Simulation summary

[r2SCAN+rVV10] film of Ge(100) (Fd-3m) on BN(100) (F-43m): shortest interfacial contact distance = 1.85 angstrom
[r2SCAN+rVV10] film of LiPd(10-11) (P-6m2) on Rb2PtC2(10-10) (P-3m1): shortest interfacial contact distance = 2.06 angstrom, potential step due to the interface dipole = 2.98 eV
[r2SCAN+rVV10] film of TaB(010) (Cmcm) on KO(110) (Cmce): shortest interfacial contact distance = 1.81 angstrom, potential step due to the interface dipole = 3.07 eV
[r2SCAN+rVV10] film of TiRu(110) (Pm-3m) on BaZrO3(100) (Pm-3m), coincidence cell 3: shortest interfacial contact distance = 2.00 angstrom, potential step due to the interface dipole = 1.65 eV
[r2SCAN+rVV10] film of Ta3S2(010) (Aem2) on AlN(11-20) (P6_3mc): shortest interfacial contact distance = 2.56 angstrom, potential step due to the interface dipole = -0.186 eV
[r2SCAN+rVV10] Pm-3m TaIr3(100) on P42/nmc ZrO2(001): shortest interfacial contact distance = 1.94 angstrom, potential step due to the interface dipole = 0.217 eV
[r2SCAN+rVV10] film of MoO2(100) (P2_1/c) on Na2Te(111) (Fm-3m): shortest interfacial contact distance = 2.18 angstrom, potential step due to the interface dipole = 0.849 eV
[r2SCAN+rVV10] film of Cu(111) (Fm-3m) on Lu2Si2O7(110) (C2/m): shortest interfacial contact distance = 2.10 angstrom, potential step due to the interface dipole = 0.948 eV
[r2SCAN+rVV10] film of Ir(110) (Fm-3m) on BaSiN2(010) (Cmce): shortest interfacial contact distance = 2.29 angstrom, potential step due to the interface dipole = 4.47 eV
[r2SCAN+rVV10] film of Ta2C(01-11) (P-3m1) on ZnS(110) (F-43m): shortest interfacial contact distance = 2.13 angstrom, potential step due to the interface dipole = 0.189 eV
[r2SCAN+rVV10] film of Ti(10-10) (P6_3/mmc) on AlGaN2(010) (Pmc2_1) [wurtzite (10-10)], coincidence cell 2: shortest interfacial contact distance = 1.94 angstrom, potential step due to the interface dipole = -0.275 eV
[r2SCAN+rVV10] P213 RhSi(100) on Fm-3m SrS(100): shortest interfacial contact distance = 2.41 angstrom, potential step due to the interface dipole = 1.65 eV
[r2SCAN+rVV10] Pmmn Cu3Sn(021) on P63cm GdInO3(11-20): shortest interfacial contact distance = 2.01 angstrom, potential step due to the interface dipole = 0.972 eV
[r2SCAN+rVV10] film of Pt(110) (Fm-3m) on CaSnO3(100) (Pnma), coincidence cell 2: shortest interfacial contact distance = 1.97 angstrom, potential step due to the interface dipole = -0.186 eV
[r2SCAN+rVV10] Fm-3m TiC(100) on P213 FeSi(100): shortest interfacial contact distance = 1.89 angstrom, potential step due to the interface dipole = 0.00492 eV
[r2SCAN+rVV10] film of W(100) (Im-3m) on NaF(100) (Fm-3m): shortest interfacial contact distance = 2.34 angstrom, potential step due to the interface dipole = 3.30 eV
[r2SCAN+rVV10] film of Co2FeAl(100) (Fm-3m) on Ba2SnO4(001) (I4/mmm): shortest interfacial contact distance = 2.01 angstrom, potential step due to the interface dipole = 3.16 eV
[r2SCAN+rVV10] Pbcn Mo2C(010) on P3221 SiO2(10-10): shortest interfacial contact distance = 1.83 angstrom
[r2SCAN+rVV10] P63mc AlN(11-20) on P3221 SiO2(10-10): shortest interfacial contact distance = 1.74 angstrom
[r2SCAN+rVV10] film of Ir4Si5(100) (P2_1/m) on RbSmO2(0001) (R-3m): shortest interfacial contact distance = 3.44 angstrom, potential step due to the interface dipole = 3.05 eV
[r2SCAN+rVV10] film of MnGa(001) (P4/mmm) on BiOCl(001) (P4/nmm): shortest interfacial contact distance = 2.92 angstrom
[r2SCAN+rVV10] film of Cr3C2(001) (Pnma) on CaTe(100) (Fm-3m): shortest interfacial contact distance = 2.70 angstrom, potential step due to the interface dipole = 1.57 eV
[r2SCAN+rVV10] Pm-3m KMgF3(100) on R-3c LaAlO3(01-12): shortest interfacial contact distance = 1.92 angstrom
[r2SCAN+rVV10] film of Al(110) (Fm-3m) on Ga2O3(100) (C2/m), coincidence cell 2: shortest interfacial contact distance = 1.85 angstrom, potential step due to the interface dipole = 0.493 eV
[r2SCAN+rVV10] P-3m1 TiSe2(0001) on Fm-3m Na2Te(111): shortest interfacial contact distance = 2.90 angstrom, potential step due to the interface dipole = 1.14 eV
[r2SCAN+rVV10] film of Pt2Ge3(100) (Pnma) on HfO2(101) (P4_2/nmc): shortest interfacial contact distance = 2.20 angstrom, potential step due to the interface dipole = -0.0636 eV
[r2SCAN+rVV10] film of Rh(110) (Fm-3m) on Nb3Te4(10-10) (P6_3/m): shortest interfacial contact distance = 2.59 angstrom
[r2SCAN+rVV10] Fd-3m C(110) on Pcca BiGaO3(001), fit 2: shortest interfacial contact distance = 1.39 angstrom
[r2SCAN+rVV10] film of Pd2Si(10-10) (P-62m) on SnO2(110) (P4_2/mnm), coincidence cell 2: shortest interfacial contact distance = 1.68 angstrom, potential step due to the interface dipole = -1.12 eV
[r2SCAN+rVV10] film of Ag(100) (Fm-3m) on K2Te(111) (Fm-3m), coincidence cell 3: shortest interfacial contact distance = 3.10 angstrom, potential step due to the interface dipole = 2.53 eV
[r2SCAN+rVV10] film of Au(110) (Fm-3m) on Cs2ZrCl6(110) (Fm-3m), coincidence cell 2: shortest interfacial contact distance = 2.64 angstrom, potential step due to the interface dipole = 0.669 eV
[r2SCAN+rVV10] film of V3Sn(100) (Pm-3n) on C(110) (Fd-3m), coincidence cell 4: shortest interfacial contact distance = 1.94 angstrom